a Pca2_1 ZrO2 (101) slab in vacuum (8 cation layers) (polar axis [001], 3 × (O → NH) per side per 37 Å², surfaces named by the polarization before relaxation) was studied in r2SCAN+rVV10 (remark: not checked against measurements; the film left that phase as it relaxed, and what it became depends on the search), where its average cation–NH bond length for 3-fold coordinated NH on the positive polar surface equals 2.26 angstrom, its mean Bader charge on NH bonded to 3 cations at the positive polar face equals -1.21 e, its average cation–NH2 bond length for 2-fold coordinated NH2 on the positive polar surface equals 2.43 angstrom, its mean Bader charge on NH2 bonded to 2 cations at the positive polar face equals -0.69 e, its ⟨M–O⟩ bond length of 3-coordinated O at the positive polar (P⁺) termination equals 2.13 angstrom and its average Bader charge of O_3c on the P+ surface equals -1.33 e.